compound  theory  remark  0 K thermochemical limit for the reaction [eV]
gas-phase dissociative ionization e⁻ + InMe2(SH) → InMe(SH) + CH3⁺ + 2 e⁻  ωB97M-V//ωB97X-D3(BJ)  not checked against measurements  12.45
the gas-phase dissociative electron attachment e⁻ + SiH3Cl → SiH3⁻ + Cl  B2GP-PLYP-D3(BJ)//ωB97X-D3(BJ)  not checked against measurements  3.33